According to CHGNet 0.3.0 (machine-learned potential), HfZrTi2Ge4Si4 in C2 (+2.4% uniaxial strain along [100]) has an E$_{strain}$ of 2.576 meV atom⁻¹ and a uniaxial normal stress (compression negative) of 2.004 GPa.
According to HSE06@PBE, Al2 Ba1 Hf1 O6 in P4/mmm (at 5 gigapascals) has a computed E$_{g}$^dir of 4.376 eV.
According to PBEsol, Ca1 Mg14 Zr1 in P$\bar{6}$m2 has a mass density of 2.098 g/cm^3, an average distance from each atom to its closest neighbor of 3.126 Å, an a-axis lattice constant of 6.491 Å, a cell parameter along the c axis of 10.23 Å and a ⟨d$_{NN}$⟩ (Zr site, 12-fold coordination) of 3.170 Å.
According to PBE+D3(BJ), Sn2S2SeTe in P3m1 has a mass density of 5.688 g/cm^3, an average distance from each atom to its closest neighbor of 2.750 Å, an a-axis lattice constant of 3.777 Å, a cell parameter along the c axis of 12.01 Å and a ⟨d$_{NN}$⟩ (Sn site, 6-fold coordination) of 2.868 Å.